{"compound": "cubic MnCoNiSn", "space_group": "#216", "system": "lattice fixed to that of MnCoNiAl", "method": "PET-OMat-S (machine-learned potential)", "minimum optical phonon frequency ω_min at the Γ point (imaginary modes negative) [1/cm]": 217.5}